Simulation summary

| Crystal | System | Functional | Remark | Result |
|---|---|---|---|---|
| fluorinated hexagonal La2O3(0001), with 15.0 F per nm² | surface O atom (bonded to 4 La; 2.3 Å below the surface's top heavy atom) | r²SCAN on r²SCAN+rVV10 geometries | one of several forms of this termination; the surface is metastable, as it has a lower form; a little less sure, as it converged slowly | Bader atomic charge q(O) in the core-hole final state, hole charge counted -0.83 e |
| gas-phase reaction CH3C(CH3)NCCH → CH3C(CH2)NCCH + H | - | a collision-limit estimate on ωB97M-V//PBE0-D3(BJ) with Lindemann falloff | not checked against measurements | common logarithm of an upper bound to k in s⁻¹ at 300 °C, N2 bath gas at 100 Pa -16.5 |
| gaseous TiCl3(NSi2H6) | name: trichloro(disilylamido)titanium | B2GP-PLYP-D3(BJ)//ωB97X-D3(BJ) | not checked against measurements; the ion is at best metastable | IP_ad 9.62 eV |
| the gas-phase dissociative electron attachment e⁻ + HfFCl3 → HfCl3⁻ + F | - | CCSD(T)//ωB97X-D3(BJ) | not checked against measurements | thermodynamic threshold energy at 0 K 5.42 eV |
| MgCl2 (10-14) | reaction Mg(OiPr)* + Cl* + iPrOH(g) → Mg(OiPr)2* + HCl(g) at a top Mg atom (originally bonded to 5 Cl), 1.56 nm² cell | HSE06-D3(BJ)//r²SCAN+rVV10 | not checked against measurements | reaction energy of the ligand uptake step 0.38 eV |
| wurtzite AlN:Sc with 33.3% cation substitution and Sc columns running along the c axis | stress-free, Al32Sc16N48 cell, uniform polarization reversal through the layered hexagonal structure | r²SCAN+rVV10 | - | ½ΔP on switching, c-axis component 110.6 μC cm⁻²; anion switching displacement relative to the cations (mean) 1.058 Å; effective charge of an anion over its travel -3.00 e |
| H atom adsorbed on the Mo(111) surface | - | RPBE//rev-vdW-DF2 | the same calculation in rev-vdW-DF2 missed its lab check | reaction energy of formation from gaseous H2 -0.46 eV |
| clean (0001) surface of ruthenium | Ru atom (in C9H9O3Ru; bonded to 7 C) of the adsorbed product of the step Ru(dmbd)(CO)3 → C9H9O3Ru* + H* (Ru(dmbd)(CO)3 dissociates at a C-H bond of one of the diene's methyls; dmbd = 2,3-dimethylbutadiene), coverage 0.99 per nm² | r²SCAN ΔSCF on r²SCAN+rVV10 geometries | its lab check passed, but had no case like this; the product may have lower forms; a charge-transfer final state, so the main line may lie higher; less sure for a transition metal in a compound | Ru 3d5/2 XPS peak position on a Fermi-referenced binding-energy scale calibrated with one measured line 281.27 eV; Ru 3d5/2 binding energy shift relative to the substrate peak 1.28 eV; Ru 3d5/2 final-state shift vs. the substrate line 0.68 eV |
| gallium nitride | interstitial iridium (Ir_i), net spin 0 μB at charge +3 and 1 μB at charge +2, in a metastable form at charge +2 | DD-r²SCAN | one charge is never the lowest (negative U); the carrier changes its orbital on the way; such barriers missed their lab check, and real ones can be far lower | Marcus activation energy for electron capture by the defect in charge state +3 0.14 eV; classical h⁺ capture barrier (CCD curve crossing, q_initial = +2) 0.12 eV; activation barrier for capture of a hole at charge +2, Marcus model 0.12 eV |
| gas-phase reaction ZnMeF → ZnMe + F | - | a collision-limit estimate on ωB97M(2)//PBE0-D3(BJ) | not checked against measurements | maximum possible log10 k∞ at 200 °C, k∞ in s⁻¹ -42.4; maximum possible log10 k∞ at 300 °C, k∞ in s⁻¹ -32.0; maximum possible log10 k∞ at 400 °C, k∞ in s⁻¹ -24.7 |
| wurtzite AlN with 4.17% In and 4.17% Y on the cation sublattice | stress-free, one quasi-random Al44In2Y2N48 cell | r²SCAN+rVV10 | - | effective coordination number (ECN) of N 3.9; mean bond length of nitrogen atoms 1.905 Å |
| TiO2:Lu (rutile, 2 Lu_Ti + 1 V_O in 12 f.u.) | lowest arrangement found, stress-free, space group Pm, the ideal rutile cell's axes a ≤ b, single domain at 0 K and fixed strain | r²SCAN+rVV10 with PBEsol's Born charges and ε∞ | this method missed its lab check; the rutile cell can't hold a distortion that may lower it; the cell is polar, so this may be a frozen ferroelectric's response; undoped rutile TiO2 comes out much too soft | c-axis relative permittivity between −1 and +1 MV/cm 59.5; field-induced polarization at 1 MV/cm along c (stiffer field polarity) 4.40 μC cm⁻²; stored energy density at 1 MV/cm along c (stiffer field polarity) 2.16 J/cm³; ΔP_c at 1 MV/cm (E ∥ c, softer sense) 5.97 μC cm⁻²; stored energy density W at E = 1 MV/cm (E ∥ c, softer sense) 3.22 J/cm³ |
| neutral Co atom interacting with a neutral Mo atom in vacuum | lowest electronic state found | scalar-relativistic r²SCAN | - | HOMO energy at 2 Å -3.73 eV |
| (111) surface of TiN with a full oxygen overlayer where the next nitrogen layer would lie and hydrogen on every third oxygen atom | N atom (in C8H27MoN4; bonded to 2 C and Mo) of reacted Mo(NMe2)4 (turned into C8H27MoN4 (with H3 from the slab, on O)), coverage 1.08 per nm² | r²SCAN+rVV10 | an idealized termination; other products may be lower | interatomic distance between bonded N and C atoms 1.45 Å; interatomic distance between bonded N and Mo atoms 1.96 Å; height relative to the topmost heavy atom of the surface before adsorption 4.2 Å |
| amorphous form of InGaZnO4 | Ga atom (neighbours O at 1.82, 1.87 and 1.91 Å; H at 1.57 Å; nearest metal In at 2.91 Å; 1.57 Å from the defect) at interstitial H (charge -1; as H on metal; nearest metals Ga at 1.6 Å, In at 2.1 Å, In at 2.7 Å, Zn at 3.3 Å and In at 3.4 Å) | DFT-r2SCAN | not checked against measurements; a learned potential made the glass; usually not the lowest form at this charge; without the cell's charged background, about 0.2 eV higher per unit of positive charge; with the core hole its sign may differ | ΔE_B(Ga 1s, initial state) with respect to the pristine-film Ga average -0.19 eV; initial-state Ga 1s core-level shift (CLS) from the same atom's binding energy in the pristine structure 0.07 eV |
| *SiFI2 → *SiFI + *I on TaSi2(10-12) (Si-terminated) | - | harmonic transition-state theory on optB88-vdW//rev-vdW-DF2 | the same calculation in rev-vdW-DF2 missed its lab check on barriers | log10 k_f(200 °C) in s⁻¹ 11.5; log10 k_f(300 °C) in s⁻¹ 11.7; log10 k_f(400 °C) in s⁻¹ 11.8 |
| gas-phase abstraction from CoCl2 by SiH3 to form CoCl and SiH3Cl | - | transition-state theory with Eckart tunneling on ωB97M-V//ωB97X-D3(BJ) | not checked against measurements; in ωB97M-V at 300 °C it's limited by collisions, so only an upper bound; part of the path wasn't followed, so the barrier may be higher; overstated, as the saddle lies below the reactants | log10 of the fraction of collisions leading to reaction at 100 °C (high-pressure limit) 0.0; log10 of the fraction of collisions leading to reaction at 200 °C (high-pressure limit) 0.0; log10 of the fraction of collisions leading to reaction at 300 °C (high-pressure limit) 0.0; log10 of the fraction of collisions leading to reaction at 400 °C (high-pressure limit) 0.0 |
| NH2NH adsorbed on the Rh(111) surface precovered with 11.9 × 10^14 F atoms/cm² | 1.01 nm² cell | rev-vdW-DF2 | this method missed its lab check on clean surfaces | E_f (vs. NH3(g), H2(g)) -0.33 eV; change in adsorbate binding energy from the clean surface (positive = weakened, negative = strengthened) -0.78 eV |
| Er-substituted wurtzite GaN (41.7% cation-site substitution) | stress-free, one quasi-random Ga28Er20N48 cell, single domain | DFT-HSE06 | the same calculation in r2SCAN+rVV10 missed its lab check | d33 piezoelectric coefficient 19.8 pm/V; d31 piezoelectric coefficient -8.3 pm/V; d15 piezoelectric coefficient -4.5 pm/V; d33,f of a substrate-clamped film along the c axis 9.72 pm/V |
| Si adatom on Rh-terminated Pnma Rh2Si(100) | ideal cut, lowest-energy termination | DFT-r2SCAN | this method missed its lab check on pure metals' adatoms | activation energy for migration along [010] 1.11 eV; activation energy for diffusion along [010] (formation + migration), stoichiometric crystal at 300 °C 2.55 eV; diffusion barrier E_m perpendicular to [010] 1.27 eV; diffusion activation energy Q = E_f + E_m across [010], stoichiometric crystal at 300 °C 2.71 eV |
| the reaction Ta(N(CH3)2)5* + H* → Ta(N(CH3)2)4* + HN(CH3)2* on Al-terminated Al3Ta(110) | - | rev-vdW-DF2 | this method missed its lab check; the saddle is only one stage's, and another may be higher; a lower minimum lies just before the saddle; DFT didn't follow the whole path | reaction barrier referenced to the separately adsorbed reactants 0.78 eV |
| non-crystalline Al2O3 with 7.2 surface OH groups per square nanometer | reaction Mo(CO)6 → Mo(CO)5* + CO at a full inhibitor layer of ethanol (bound by EtOH + OH* → C2H5O* + H2O; 5.4 per nm²), less one molecule per cell,, 1.11 nm² cell | ωB97M-V//r²SCAN+rVV10 | not checked against measurements; one patch of a glass that a learned potential made; the slab has a lower form | energy change of reaction from isolated reactants to adsorbed products 1.82 eV |
| amorphous form of In2O3 | In atom (bonded to 6 O; 3.95 Å from the defect) at an O vacancy holding one H (charge -1; as H on metal; the missing O was bonded to 3 In; nearest metals In at 1.4 Å, In at 1.9 Å, In at 2.3 Å, In at 3.1 Å and In at 3.8 Å) | DFT-r2SCAN | not checked against measurements; a learned potential made the glass; metals trap two of the electrons, and in HSE06 such forms are almost never as stable as charge +1; without the cell's charged background, about 0.2 eV higher per unit of positive charge; with the core hole its sign may differ | ΔE_B(In 1s, initial state) with respect to the pristine-film In average -0.08 eV; initial-state In 1s core-level shift (CLS) from the same atom's binding energy in the pristine structure 0.13 eV |
| O-assisted acetylacetonate decomposition (acac* + O* → CH3C(O)CC(CH3)O* + OH*) on Ir(211) | acac: acetylacetonate | RPBE//rev-vdW-DF2 | not checked against measurements | reaction energy with each species adsorbed separately -0.20 eV |
| gaseous Me2C=CH2 | name: isobutene | binary-encounter-Bethe (BEB) theory on Hartree-Fock orbitals with an ωB97M-V threshold | not checked against measurements | electron energy at the peak of the ionisation cross section 74 eV |
| atomic H adsorbed on Al-terminated θ-CuAl2(001) precovered with 10.9 N per nm² | 1.46 nm² cell | optB88-vdW//rev-vdW-DF2 | the same calculation in rev-vdW-DF2 missed its lab check on clean surfaces; the surface itself rearranges; may include a further rebuilding of the surface | reaction energy of formation from gaseous H2 0.13 eV; change in adsorbate binding energy from the clean surface (positive = weakened, negative = strengthened) 0.27 eV |
| low quartz (silica) | arsenic–nitrogen complex (As_Si–N_O), charge -1, spin 1/2, about C1 symmetry, nucleus: As with 1 N at 1.70 Å and 3 O at 1.80 to 1.95 Å, part of the defect and with the most spin | PBEsol on HSE06 geometries | this charge is never the stable one | arsenic-75 quadrupolar coupling constant C_Q -184 MHz; N↑ − N↓ in the atom's Voronoi cell 0.350 electrons |
| the reaction SiHCl3* → SiHCl2* + Cl* on Si-terminated MnP-type RhSi(011) (axes b < a < c) | - | harmonic transition-state theory on RPBE//rev-vdW-DF2 | the path may rise further; only an estimate, as no saddle converged | log10(k_rev/s⁻¹) at 300 °C, per site at unit coverages -0.1; log10 of the probability of reaction per surface impingement from the gas at 300 °C -8.3 |
| gaseous Fe(iPr-amd)2 | iPr-amd: N,N'-diisopropylacetamidinato | ωB97M(2)//PBE0-D3(BJ) | - | relative energy of the triplet spin state with respect to the quintet 22.2 kJ/mol |
| gas-phase electron-impact dissociative ionization e + Pt(CO)2(OH2) → Pt(CO)(OH2)⁺ + CO + 2e | - | PBE0-D3(BJ)//ωB97X-D3(BJ) | not checked against measurements | thermodynamic threshold energy at 0 K 9.18 eV |
| rupture of the silicon–oxygen bond of the low-k organosilicate model compound Si(OSiH3)(CH3)2-OSiH3 by the HF2⁻ anion in an aqueous medium | 3 further explicit waters, etchant at 1 mol/L, associative path | PBE0-D3(BJ)/SMD//B3LYP-D4 | this method missed its lab check | reactant-complex free energy at 25 °C, referenced to the free reactants 32.5 kJ/mol; G_rel of the 1st TS (forming Si–F bond, 25 °C, zero at separated reactants) 86.8 kJ/mol; Gibbs free energy of the intermediate (adduct) relative to the separated reactants at 25 °C 66.0 kJ/mol; ΔG(separated reactants → TS2) for Si–O bond cleavage with transfer of hydrogen at 25 °C 78.6 kJ/mol; ΔG(separated reactants → product complex) at 25 °C 35.8 kJ/mol |
| neutral B atom interacting with a neutral Cu atom in vacuum | lowest electronic state found, head-on collision, by centre-of-mass energy | scalar-relativistic LDA | not checked against measurements | closest-approach distance at 1 eV 1.311 Å; closest-approach distance at 3 eV 1.243 Å; closest-approach distance at 10 eV 1.095 Å; closest-approach distance at 30 eV 0.899 Å; closest-approach distance at 100 eV 0.684 Å; closest-approach distance at 300 eV 0.506 Å |